COOH(a) → CO(a) + OH(a), TiN(100), N/Ti termination | RPBE//rev-vdW-DF2 (remark: the saddle is mainly another motion than the bond's breaking) | reaction barrier measured from the adsorbed reactant 0.44 eV
amorphous TiAl, melt-quenched | r2SCAN on PBEsol geometries (remark: a learned potential made the glass) | density of states at the Fermi energy N(E_F) 0.84 states/(eV atom) | energy above the P4/mmm crystal 0.227 eV/atom
clean copper (111) versus OH-terminated amorphous Al2O3 (7.2 OH/nm²), initial uptake of trimethylaluminium after the inhibitor acetic acid (100 Pa; a full layer wherever it stays), precursor partial pressure 10 Pa | transition-state theory on r2SCAN+rVV10 (no better than guessing on published processes) (remark: this method missed its lab check on sticking probabilities; first steps on ideal surfaces, not a film's selectivity; one patch of a glass that a learned potential made; the limits are for a further step that takes 1 s or no time; the slab has a lower form; this approach missed its lab check on selectivity; uptake on Al2O3 is rough; uptake on Cu(111) is rough) | log10 uptake-rate ratio, Cu(111) over Al2O3, at 150 °C (lower bound) -3.1 | upper end of the range of log10(rate on Cu(111) / rate on Al2O3) for uptake at 150 °C 2.6
amorphous phase of InGaZnO4 (3 K/ps quench), In atom (bonded to 5 O and 1 H; to 6 O without the defect; 2.01 Å from the defect) at interstitial H (charge -1; as H on metal; nearest metals Zn at 1.8 Å, In at 2.0 Å, In at 2.4 Å, Ga at 2.7 Å and Ga at 2.7 Å) | HSE06 on r2SCAN geometries (remark: such values missed their lab check, which had only other elements; a learned potential made the glass; usually not the lowest form at this charge) | ¹¹⁵In NQCC (C_Q) -219 MHz